DFT results

Within full matrix elements in PBEsol, on HSE06's bands, chalcopyrite NaPN2 (I-42d) is found to have a mobility of electrons from a full-matrix-element calculation of 45 cm² V⁻¹ s⁻¹.
RhSbS (P2₁3, cubic) was studied in full matrix elements in PBEsol, on HSE06's bands, where its mobility of electrons from a full-matrix-element calculation equals 17 cm² V⁻¹ s⁻¹.
Within full matrix elements in PBEsol, on HSE06's bands, Ca₂CdP₂ (Cmc2₁, orthorhombic) is found to have a mobility of electrons from a full-matrix-element calculation of 99 cm² V⁻¹ s⁻¹.
LiAgGa₂Te₄ (I4̄, tetragonal) was studied in full matrix elements in PBEsol, on HSE06's bands, where its mobility of electrons from a full-matrix-element calculation equals 870 cm² V⁻¹ s⁻¹.
Within full matrix elements in PBEsol, on HSE06's bands, ferroelectric lithium niobate (R3c, rhombohedral) is found to have a mobility of electrons from a full-matrix-element calculation of 6 cm² V⁻¹ s⁻¹.
ilmenite-type ZnGeO3 (R-3) was studied in full matrix elements in PBEsol, on HSE06's bands, where its mobility of electrons from a full-matrix-element calculation equals 270 cm² V⁻¹ s⁻¹.
BaAs₂O₆ (P3̄1m, trigonal) was studied in full matrix elements in PBEsol, on HSE06's bands, where its mobility of electrons from a full-matrix-element calculation equals 52 cm² V⁻¹ s⁻¹.
Be2GeSiP4 (I-4) was studied in full matrix elements in PBEsol, on HSE06's bands, where its mobility of electrons from a full-matrix-element calculation equals 860 cm² V⁻¹ s⁻¹.